DFT results

| crystal | symmetry | method | result |
|---|---|---|---|
| Ti4MoCo5 | P4/mmm | r²SCAN | average Bader charge of Ti 1.33 e; average Bader charge of Mo 0.28 e; average Bader charge of Co -1.12 e |
| CsMg2In2Cl7 | R32, #155 | r²SCAN+rVV10 | average Bader charge of Cs 0.89 e; average Bader charge of Mg 1.72 e; average Bader charge of In 0.73 e; average Bader charge of Cl -0.83 e |
| NbV4Sn | F-43m, #216 | r²SCAN | average Bader charge of Nb 0.36 e; average Bader charge of V 0.07 e; average Bader charge of Sn -0.62 e |
| Y2In2SeS3 | P3m1, #156 | r²SCAN+rVV10 | average Bader charge of Y 1.98 e; average Bader charge of In 0.68 e; average Bader charge of Se -1.28 e; average Bader charge of S -1.35 e |